Calculated properties

## La2PdAl6, (10-10)-cut slab, approximately 10 Å thick, indexed in the unit cell of the ordered structure
GGA-PBEsol results
unit-cell parameter a: 5.741 Å
cell length b: 6.046 Å
mean nearest-neighbour (NN) spacing: 2.677 Å
vertical distance between the top and bottom atoms: 8.803 Å

## L12 Pt3In, magnesium incorporated on the indium sublattice, on 1 of 8 sublattice sites
r2SCAN meta-GGA results
unit-cell parameter a: 4.004 Å
mean distance between the dopant and its 12 nearest neighbours: 2.805 Å
relative change in mean atomic volume: -0.743 %